## LiRb2NF6 [Fm-3m, cubic]
DFT-PBEsol results
Poisson's ratio (Hill average): 0.315

## NaGaGeSe4 [I-4]
GAM results
remark: doubtful
hole mass (harmonic mean over directions): 1.555 m_e

## CuGe2As3 [Imm2]
DFT-r2SCAN results
lattice constant a: 3.970 Å
lattice constant b: 11.83 Å
lattice constant c: 5.621 Å
density: 5.453 g/cm³
mean distance to the nearest neighbour: 2.376 Å

## Cr2TiS6 [C2/m, monoclinic], uniaxial strain ∥ [010]: +1.5%, transverse dimensions constant
r2SCAN+rVV10 results
density of states within about 0.2 eV of the Fermi level: 0.407 states/eV per atom
spin polarisation near the Fermi level: 51.18 %
largest spin moment on one atom: 2.553 μB
energy relative to the unstrained cell: 1.623 meV/atom
uniaxial stress, positive in tension: 1.918 GPa

## SnGa2Te [I-42d, tetragonal], uniaxial strain ∥ [100]: -1.5%
DFT-HSE06 results
calculated band gap: 0.6 eV

## Cr3V2 [I4/mmm, tetragonal], biaxial ε_∥ = -2%, (001) plane
LAK results
density of states within about 0.2 eV of the Fermi level: 0.641 states/eV per atom

## CuNbO3 [R-3]
DFT (LDA) results
remark: doubtful: it includes the strain energy of another functional's geometry
formation energy: -2.3 eV/atom

## Sn2Hg2TeSSe2 [Cm, monoclinic]
vdW-DF-C09 results
remark: doubtful: it includes the strain energy of another functional's geometry
formation energy: -0.4 eV/atom

## Pb2AlBiO6 [I4/m]
WC results
hole mass (harmonic mean over directions): 0.793 m_e

## Ga2Co4FeMn [P4/mmm, tetragonal]
DFT-r2SCAN results
remark: without LO-TO splitting
highest zone-center phonon frequency: 304 cm-1

## Pb4SnSTe4 [I4mm]
r2SCAN+rVV10 results
volume: 32 Å³/atom

## MoTiHf2N2 [Amm2, orthorhombic]
DFT-PBEsol results
lowest optical phonon at the zone centre (negative if imaginary): -30.33 cm⁻¹

## SnCsI2Br [Pmmm, orthorhombic]
PET-MAD-S 1.6 (machine-learned potential) results
lowest optical phonon at the zone centre (negative if imaginary): 20.38 cm⁻¹

## Mn2IrCo2PdGa2 [P-4m2]
DFT-r2SCAN results
density of states within about 0.4 eV of the Fermi level: 0.415 states/eV per atom
spin polarisation near the Fermi level: 13.60 %
largest spin moment on one atom: 3.568 μB

## Sn2HgCdAg4S4Se4 [P1, triclinic], at 1 GPa
DFT-HSE06 results
lattice constant a: 7.337 Å
lattice constant b: 7.369 Å
lattice constant c: 8.268 Å
density: 5.699 g/cm³
mean distance to the nearest neighbour: 2.492 Å
shortest distance from Sn to its first shell of neighbours: 2.411 Å

## FeTlH6 [R-3, rhombohedral]
DFT-PBEsol results
remark: not the ground state
formation energy: 0.4 eV/atom

## Co2Mo3Fe9 [Amm2, orthorhombic], at 5 GPa
DFT-r2SCAN results
remark: doubtful
volume: 12 Å³/atom

## InLuH4F2 [I4/mmm, tetragonal]
DFT-HSE06 results
remark: doubtful
hole mass (harmonic mean over directions): 0.501 m_e

## AlB4N5 [I-4m2]
DFT-PBEsol results
volume: 7 Å³/atom

## Ti3SbO2 [P-3m1]
MACE-MPA-0 (machine-learned potential) results
elastic constant C44: 8.04 GPa
Poisson's ratio (Hill average): 0.441

## Fe2CrSi3 [Cmmm, orthorhombic]
DFT-HSE06 results
remark: doubtful: it includes the strain energy of another functional's geometry
formation energy: 0.0 eV/atom

## ordered Sn0.25Ge0.75O2 [C2/m, monoclinic], uniaxial strain ∥ [100]: +2%, transverse dimensions constant
DFT-r2SCAN results
hole mass (harmonic mean over directions): 1.410 m_e
energy relative to the unstrained cell: 3.156 meV/atom
uniaxial stress, positive in tension: 5.612 GPa

## Cu7Ge [Fm-3m, cubic]
DFT-r2SCAN results
formation energy: 0.0 eV/atom

## L12 Sn3U
LDA (VWN) results
remark: not the ground state; doubtful
net magnetic moment: 0.3 μB/atom